Simulation summary

Cd3SiO5 in P4/nmm, P on Si's site, in the growth that favours it most / r²SCAN with HSE06 band edges (remark: Its formation energy is below zero at every Fermi level, so either the crystal takes up this defect in bulk, or a competing phase that would limit it isn't listed) / formation energy in the +1 charge state with the Fermi level at the valence band maximum: -2.70 eV / formation energy in the 0 charge state with the Fermi level at the valence band maximum: -0.20 eV
RhSbS<sub>3</sub> in Pnma, Te on the Sb site, in the growth that favours it most / r²SCAN with HSE06 band edges (remark: further charges may be stable) / formation energy in the +1 charge state with the Fermi level at the valence band maximum: 0.24 eV / formation energy in the 0 charge state with the Fermi level at the valence band maximum: 0.94 eV / formation energy in the -1 charge state with the Fermi level at the valence band maximum: 1.59 eV
tetragonal KBH<sub>4</sub>, H self-interstitial, in equilibrium with the phases into which the crystal would decompose / r²SCAN with HSE06 band edges / formation energy in the +1 charge state with the Fermi level at the valence band maximum: -1.28 eV / formation energy in the 0 charge state with the Fermi level at the valence band maximum: 2.78 eV / formation energy in the -1 charge state with the Fermi level at the valence band maximum: 7.21 eV
monoclinic SrAl<sub>2</sub>O<sub>4</sub>, O self-interstitial, in the growth that favours it most / r²SCAN with HSE06 band edges / formation energy in the +2 charge state with the Fermi level at the valence band maximum: 1.96 eV / formation energy in the +1 charge state with the Fermi level at the valence band maximum: 1.74 eV / formation energy in the 0 charge state with the Fermi level at the valence band maximum: 2.44 eV / formation energy in the -1 charge state with the Fermi level at the valence band maximum: 5.18 eV / formation energy in the -2 charge state with the Fermi level at the valence band maximum: 8.21 eV